Calculated properties

cubic AlSb in F-43m, Al-site Ga at the 90° Sb-core Shockley partial, Burgers vector 1/6⟨112⟩, line along ⟨110⟩, glide plane (111), core structure: glide set, with the double-period reconstruction, one defect per 17.5 Å of line by DFT-r2SCAN => shortest bond length of Ga at the dislocation core in the 0 charge state 2.62 Å, net atomic charge of Ga at the dislocation core from Löwdin population analysis, charge state 0 -0.18 e, distance of the lowest-energy site from the dislocation core centre, charge state 0 4.8 Å, percentage excess in Voronoi volume, in the pristine core, at its preferred site in charge state 0 -3.4 %